{"formula": "intermetallic YHfPd4Al2", "sg": "P-6m2, No. 187", "xc": "PBEsol + SOC", "energy below which phonons contribute half of the electrical resistivity at 77 K [meV]": 13}